First-principles data

zinc-blende CdTe (space group #216), interstitial magnesium atom (Mg(i))
functional: HSE06
shortest Mg–Te separation, defect charge +2: 2.78 angstrom